According to PBEsol, Y2PdAs2 in P63mc has an elastic constant C$_{33}$ of 105.4 GPa, an elastic constant C$_{44}$ of 61.09 GPa, a ν$_H$ of 0.290, a longitudinal sound speed in the polycrystalline material of 4.835 km/s, a transverse wave speed c$_T$ in a polycrystalline solid of 2.628 km/s and a Debye temperature Θ$_D$ from the average sound velocity of 315.6 K.
According to PBEsol, CsCuF3 in I4/mcm has an elastic constant C$_{33}$ of 131.8 GPa, an elastic constant C$_{44}$ of 22.67 GPa, a ν$_H$ of 0.276, a longitudinal sound speed in the polycrystalline material of 3.274 km/s, a transverse wave speed c$_T$ in a polycrystalline solid of 1.821 km/s and a Debye temperature Θ$_D$ from the average sound velocity of 238.2 K.
At the PBEsol level, Al2 Pt3 Sc1 in P6$_3$/mmc, #194 shows an elastic constant C$_{33}$ of 249.5 GPa, an elastic constant C$_{44}$ of 68.74 GPa, a ν$_H$ of 0.305, a longitudinal sound speed in the polycrystalline material of 4.785 km/s, a transverse wave speed c$_T$ in a polycrystalline solid of 2.535 km/s and a Debye temperature Θ$_D$ from the average sound velocity of 336.8 K.
At the PBEsol level, Mo2 Ta1 Ti3 in P4/mmm, #123 shows an elastic constant C$_{33}$ of 213.1 GPa, an elastic constant C$_{44}$ of 23.17 GPa, a ν$_H$ of 0.393, a longitudinal sound speed in the polycrystalline material of 4.903 km/s, a transverse wave speed c$_T$ in a polycrystalline solid of 2.061 km/s and a Debye temperature Θ$_D$ from the average sound velocity of 274.3 K.